gallium phosphide (GaP), N_P–O_P pair, charge -1, atom: Ga with 1 O at 2.02 Å, 2 P at 2.43 to 2.46 Å and 1 Ga at 2.62 Å, 2.0 Å from the defect; HSE06 ΔSCF on r2SCAN geometries (remark: such values missed their lab check, which had only other elements; one k-point can split like atoms by about 0.3 eV); change in gallium 2p binding energy from its perfect-crystal value: -0.35 eV
H₃PO₄-mediated Ge–Si bond hydrolysis in Ge(SiH₃)₂(OH)–SiH₃ (SiGe cluster model) in water, 3 extra explicit H2O, [etchant] = 1 M, direct route, no adduct; LC-ωPBE-D3(BJ)/SMD//B3LYP-D4 (remark: this method missed its lab check); free energy of the pre-reaction complex with respect to the isolated reactants at 25 °C: 16.9 kJ/mol; ΔG(TS) vs. isolated reactants at 25 °C (Ge–O formation, Ge–Si scission, 2 H transfers): 177.9 kJ/mol; relative free energy of the product complex (PC) at 25 °C, with the sum of the isolated reactants set to zero: 10.7 kJ/mol
θ-alumina [C2/m, monoclinic], N_O–V_Al pair, charge +1, spin 1/2, on the Al site with 4 O at a mean 1.77 Å and the O site with 3 Al at a mean 1.83 Å, about C1 symmetry, nucleus: Al with 6 O at 1.83 to 2.07 Å, 3.12 Å from the atom with the most spin; r2SCAN on HSE06 geometries (remark: the isotropic part lacks core polarization); ²⁷Al Fermi contact coupling A_iso: 18.4 MHz; ²⁷Al anisotropic hyperfine constant b (A∥ = a + 2b): 2.48 MHz
SiO₂ on strained Si₀.₇₅Ge₀.₂₅(110), lattice-matched in-plane to Si, Si dangling bond (backed by three Si, a centre of the Pb family) near the interface, 0.7 Å into the Si0.75Ge0.25 from interface 2, total charge 0, reaction: Si-H → H in one of that atom's back bonds; RPBE + transition-state theory with a kT/h prefactor (remark: one path at one site in one model; the same calculation in HSE06 missed its lab check); log10 of the ZPE-corrected forward rate constant in s⁻¹ at 125 °C: -10.3; log10 of the ZPE-corrected forward rate constant in s⁻¹ at 400 °C: -0.6
H-saturated Ge(110) (one H bonded to each top Ge atom) after 4.4 HCl per nm² have been adsorbed, reaction HCl(g) → HCl(surface, split or whole), cell area 1.36 nm²; RPA@PBEsol//r2SCAN+rVV10 (remark: r2SCAN+rVV10 missed its lab check on metals; a rebuilt layer, which a real surface needn't reach); ΔEr averaged over coverage from 0 to this value: -0.14 eV
baddeleyite (zirconia), Au_Zr center, charge +2, spin 1/2, about C1 symmetry, nucleus: O with 1 Au at 2.04 Å and 3 Zr at 2.19 to 2.42 Å, 2.71 Å from the atom with the most spin; HSE06; isotropic part of the ¹⁷O hyperfine tensor: -4.08 MHz; electron–nuclear dipolar coupling constant T for ¹⁷O (A∥ = A_iso + 2T): -4.45 MHz; ¹⁷O quadrupole coupling constant: -8.34 MHz; nuclear quadrupole coupling asymmetry η: 0.19; integrated spin magnetization in the atom's Voronoi volume: 0.024 electrons; PAW-sphere s spin population of the atom: 0.001 electrons
Y,Ta-codoped polar orthorhombic HfO₂ (Pca2₁) with 6.25% Y and 6.25% Ta on the cation sites, (001) thin film, in-plane biaxial strain +2%, one Hf₂₈Y₂Ta₂O₆₄ quasirandom supercell, homogeneous ferroelectric switching along the Pbcm path in which O²⁻ penetrates the cation planes; r2SCAN+rVV10; saddle-point volume per cation site: 33.09 Å^3; calculated electronic band gap (at the transition state): 3.9 eV
otherwise clean Si(001) (2 × 1), top layer Ge, band of the bend of SiH bonded to two Ge and Si (one mode per cell) at the reacting site after the step SiH2* → SiH* + H* (bridging neighbouring atoms of two dimers in one row (Ge and Ge)), simulation cell of 2.4 nm²; rev-vdW-DF2 (remark: not checked against measurements; the product may have lower forms); out-of-plane IR intensity per cell: 0.0 km/mol